DFT results

La3Pd4Cu4 (Immm), +1% uniaxial strain along [100] by DFT-HSE06 → calculated bandgap energy 0.00 eV
ZrNbSi$_2$Bi$_2$ (P4mm), uniaxially strained by +1.2% along [001] by mBEEF → volume per atom 20.1 Å^3/atom
Pb$_2$LiNaCl$_6$ (R3) by DD-RSH-CAM → calculated bandgap energy 5.76 eV
C$_4$F$_6$ (R$\bar{3}$m) by PBEsol+D3(BJ) → lowest zone-center optical phonon frequency (negative if imaginary) 14.92 cm-1
K2Na2PoSe (P4/nmm) by DFT (LDA) → lowest zone-center optical phonon frequency (negative if imaginary) 26.22 cm-1
CdLi$_2$STe (P3m1) by DFT (LDA) → effective mass of electrons 0.16 mₑ
Ga$_3$PtY$_4$ (Imm2) by r2SCAN+SOC (remark: doubtful: it includes the strain energy of another functional's geometry) → E$_{form}$ -0.91 eV/atom
Be$_3$SnS$_3$Se (Pmm2) by DFT-r2SCAN → orientationally averaged effective hole mass (harmonic average) 0.509 mₑ
AgInBi (R3m), on the lattice of AgInSb by DFT-r2SCAN → average DOS within approximately ±0.2 eV of the Fermi level 0.348 states/eV per atom, mean magnitude of the group velocity on the Fermi surface 11.12 10⁵ m/s
AlNi2Cu5 (C2/m), at 20 GPa by OFR2 → average DOS within approximately ±0.2 eV of the Fermi level 0.371 states/eV per atom
Pd$_9$Mn$_2$Zr (P4/mmm) by AM05 → average DOS within approximately ±0.4 eV of the Fermi level 0.736 states/eV per atom, spin polarisation of the electronic states near the Fermi level 10.89 %, max. atomic spin moment m$_s$ 3.943 μB
Pb$_5$SrTe$_6$ (C2/m) by DFT-HSE06 → effective mass of electrons 0.17 mₑ
Ir$_5$Sc$_4$Y (P4/mmm), (001) biaxial strain, ε = +1.6% by DFT-PBEsol (remark: doubtful: the k-mesh, or the interpolation on it, may be too coarse) → E$_{strain}$ 7.843 meV per atom, mean biaxial stress (tension positive) 4.038 GPa
Al$_2$Pt$_2$LaMg (P$\bar{3}$m1) by DFT-HSE06 → average DOS within approximately ±0.2 eV of the Fermi level 0.492 states/eV per atom
Si$_2$GeC$_3$ (Cm), biaxially strained by +1.6% in the (100) plane, cell otherwise fixed by DFT-r2SCAN (remark: doubtful) → E$_{strain}$ 9.666 meV per atom
Pt$_3$Pd$_2$Co$_4$Fe (Pmm2) by DFT-PBEsol → volume per atom 12.9 Å^3/atom